Computed values

Within RPBE at r²SCAN's lattice, a carbon-on-oxygen substitution next to a lithium-on-gallium substitution in beta-gallium sesquioxide [C2/m, No. 12] (charge +2, at a 6-fold site of Ga, 3-fold site of O and a 4-fold site of O, C1 symmetry) (remark: the structure may be metastable in r2SCAN) is found to have a mean distance from C to 2 O neighbours (for the defect's C) of 1.303 Å and a mean distance from Li to 2 O neighbours (for the defect's Li) of 1.825 Å.